Compound	Space group	Theory	Result
tetragonal MnPtCu2	P4/mmm	r2SCAN meta-GGA	density of states at the Fermi level with spin-orbit coupling 0.21 per eV per atom; cohesive energy per atom with spin-orbit coupling (SOC) 4.35 eV atom⁻¹
monoclinic CsAuSnSe3	C2/m	r2SCAN+rVV10	m*_h,b 0.34 m₀; hole effective mass at 9° from the normal to the bc plane 3.6 m₀; hole eff. mass (9° from c) 9.5 m₀
NbMoSe4	P-6m2	r2SCAN+rVV10	unsigned quadrupole coupling constant (QCC) of Mo 4.31 MHz; highest NQR transition frequency for Mo 1.29 MHz
trigonal Sc9Sn3N2	P-3m1	r2SCAN meta-GGA	Sc 3d electron count per atom (filled states) 1.8; centroid of the occupied Sc 3d PDOS (E_F = 0) -2.07 eV; Sn 5s electron count per atom (filled states) 1.4; centroid of the occupied Sn 5s PDOS (E_F = 0) -8.32 eV; Sn 5p electron count per atom (filled states) 3.4; centroid of the occupied Sn 5p PDOS (E_F = 0) -2.92 eV